First-principles data

Compound & Symmetry & Functional & Formation enthalpy [eV/atom] \\
\hline
Mg-Sc-Ir compound MgSc₂Ir & Fm3̄m, #225 & DFT-PBEsol & -0.54 \\
Zn₃SiGe₂P₆ & C2, #5 & DFT-PBEsol & -0.22 \\